DFT results

crystal, symmetry, system, functional, remark, result
reaction Ir(acac)(CO)2(g) + 27/2 H2O2(g) → Ir(s) + 7 CO2(g) + 17 H2O(g), -, acac: acetylacetonate, rev-vdW-DF2, "this method missed its lab check, putting depositions too far uphill", electronic energy of reaction -42.30 eV; Gibbs free energy of reaction at 200 °C and 1 bar partial pressure of each gas -48.59 eV; Gibbs free energy of reaction at 300 °C and 1 bar partial pressure of each gas -49.83 eV; Gibbs free energy of reaction at 400 °C and 1 bar partial pressure of each gas -51.03 eV
gas-phase dissociative ionization e⁻ + SiEt3Cl → SiEt2Cl + C2H5⁺ + 2 e⁻, -, -, r2SCAN-D4//ωB97X-D3(BJ), not checked against measurements, "Eth (thermochemical, 0 K) 11.72 eV"
pristine copper (111) substrate, -, "O atom (bonded to C, and to Cu of the surface) of intact adsorbed EtCOOH, coverage 1.14 per nm²", RPBE ΔSCF on r2SCAN+rVV10 geometries, "its lab check passed, but had no case like this", BE(O 1s) relative to the Fermi edge with single-line experimental calibration 532.10 eV
a-In-Ga-O (cation ratio In:Ga = 1:1), -, "O atom (bonded to 1 In and 2 Ga; 2.93 Å from the defect) at interstitial H (charge -1; as a hydroxyl; nearest metals Ga at 2.6 Å, In at 2.6 Å, In at 2.6 Å, In at 2.7 Å and In at 3.2 Å)", DFT (r2SCAN), "not checked against measurements; a learned potential made the glass; it may ionize in a larger cell; metals trap two of the electrons, and in HSE06 such forms are almost never as stable as charge +1; without the cell's charged background, about 0.2 eV higher per unit of positive charge; with the core hole its sign may differ", "initial-state ΔBE(O 1s) vs. the O mean in the defect-free film 0.26 eV; O 1s binding energy shift in the initial-state approximation, relative to the same atom without the defect -0.07 eV"
elemental silicon (Si), -, "(Ga(Si)–Al(Si)) defect complex, in its lowest form at each charge", hybrid DFT (HSE06), the pair may not be bound; a charge isn't stable at this strain, "charge transition level ε(-1/-2) relative to the VBM at +2% biaxial strain in the (001) plane, most favorable defect orientation 0.816 eV"
"(2×2)-O/Ru(0001) (0.25 ML, hcp hollow)", -, "C atom (bonded to H, 2 C and Co; one of 9 alike) of intact adsorbed CoCp2, coverage 0.99 per nm²", PBEsol ΔSCF on r2SCAN+rVV10 geometries, "its lab check passed, but had no case like this; the hole is probably overscreened in this small cell", BE(C 1s) relative to the Fermi edge with single-line experimental calibration 285.34 eV
amorphous In-Zn oxide (In:Zn = 1:1), -, "O atom (bonded to 1 In and 3 Zn; 3.57 Å from the defect) at interstitial H (charge -1; as H on metal; nearest metals In at 1.8 Å, Zn at 1.9 Å, In at 2.5 Å, In at 2.8 Å and Zn at 2.8 Å)", HSE06 on r2SCAN geometries, such values missed their lab check; a learned potential made the glass; usually not the lowest form at this charge, ¹⁷O quadrupole coupling C_Q (eQV_zz/h) -2.51 MHz
titanium(III) nitride (TiN), "Fm-3m, #225", Ta(Ti) center, PBEsol on r2SCAN geometries, not checked against measurements, "E_sol(Ta), μ_Ta = E_bulk(Ta), μ_Ti = E_bulk(Ti) 1.51 eV"
bare TiN(100) versus amorphous SiO2 with 4.1 OH per nm², -, "initial uptake of MoCl5 after the inhibitor benzotriazole (100 Pa; a layer with a one-molecule gap in each cell wherever it stays), precursor at 10 Pa", transition-state theory on r2SCAN+rVV10 (no better than guessing on published processes), "this method missed its lab check on sticking probabilities; first steps on ideal surfaces, not a film's selectivity; one patch of a glass that a learned potential made; the slab has a lower form; this approach missed its lab check on selectivity; uptake on SiO2 may be too low; uptake on TiN(100) is rough", log₁₀ of the uptake-rate ratio of TiN(100) to SiO2 at 250 °C -4.7; log₁₀ of the uptake-rate ratio of TiN(100) to SiO2 at 400 °C -3.7
O-vacancy defect near the interface of an amorphous HfO2 film on amorphous InGaZnO4, -, "6.7 Å into the amorphous InGaZnO4 from interface 2, total charge 0, reaction: the O vacancy + H2 → 2 H on its cations", DFT (r2SCAN), one path at one site in one model; may include a change elsewhere in the stack; the reactants have a lower arrangement; the products have a lower arrangement; not checked against measurements, energy change of the reaction (products minus reactants) -0.38 eV
gas-phase reaction CH3CHO → CH3 + HCO, -, -, ωB97M-V//PBE0-D3(BJ), -, enthalpy change for the reaction at 298 K 355.8 kJ mol⁻¹
amorphous indium gallium zinc oxide with an atomic ratio of In:Ga:Zn = 1:3:2, -, "O atom (neighbours Ga at 1.84 Å (which has 4 O), Zn at 1.90 Å (3 O), Zn at 2.13 Å (4 O), In at 2.37 Å (6 O); 3.01 Å from the defect) at an O vacancy (charge +2; the missing O was bonded to 1 In, 1 Ga and 1 Zn; nearest metals Zn at 2.4 Å, In at 2.9 Å, Ga at 3.2 Å, Ga at 3.3 Å and Ga at 3.4 Å)", DFT (r2SCAN), "not checked against measurements; a learned potential made the glass; without the cell's charged background, about 0.2 eV higher per unit of positive charge; with the core hole its sign may differ", "initial-state ΔBE(O 1s) vs. the O mean in the defect-free film 0.82 eV; O 1s binding energy shift in the initial-state approximation, relative to the same atom without the defect 0.36 eV"
"Si-substituted HfO2 (monoclinic, P21/c) with a Si cation fraction of 6.25%", -, "clamped to the polar phase's (001) plane at +3% biaxial strain, in its own lowest orientation, one quasi-random Hf30Si2O64 cell", DFT (LDA), not checked against measurements, "mean strain-clamped static permittivity, electronic plus ionic 17.3; εr,⊥ (static, clamped), long axis and twofold axis in the film's plane 19.0; one third of the trace of the optical dielectric tensor 4.87; minimum principal static dielectric constant (clamped, constant strain) 15.2; middle principal static relative permittivity at fixed strain 17.7; largest eigenvalue of the static dielectric tensor at fixed strain 19.2"
ZrSiO4, I41/amd, interstitial W, r2SCAN with HSE06 band edges, a lower state may be missing; an unsure finite-size correction, "zero-phonon line for electron capture in charge state +5 3.40 eV; relaxation energy for electron capture in charge state +5 0.64 eV; PL FWHM (300 K, electron capture, initial charge +5) 0.57 eV"
the gas-phase oxidative addition Ir(EtCp) + CH4 → IrH(EtCp)(CH3), -, -, ωB97M-V//ωB97X-D3(BJ), this method missed its lab check on transition metals' reaction enthalpies; strong spin-orbit coupling is left out, molar reaction enthalpy ΔrH at T = 298 K -213.6 kJ mol⁻¹; Gibbs free energy of the products relative to the reactants at 100 °C and 1 bar -154.7 kJ mol⁻¹; Gibbs free energy of the products relative to the reactants at 200 °C and 1 bar -138.8 kJ mol⁻¹; Gibbs free energy of the products relative to the reactants at 300 °C and 1 bar -123.2 kJ mol⁻¹; Gibbs free energy of the products relative to the reactants at 400 °C and 1 bar -107.8 kJ mol⁻¹
D022 Al3Hf, -, r2SCAN structure, DFT (r2SCAN), -, areal ballistic conductance for transport normal to the (001) plane 0.471 ×10¹⁵ S/m²; areal ballistic conductance for transport normal to the (100) plane 0.520 ×10¹⁵ S/m²; areal ballistic conductance for transport normal to the (110) plane 0.465 ×10¹⁵ S/m²; areal ballistic conductance for transport normal to the (101) plane 0.515 ×10¹⁵ S/m²; areal ballistic conductance for transport normal to the (111) plane 0.473 ×10¹⁵ S/m²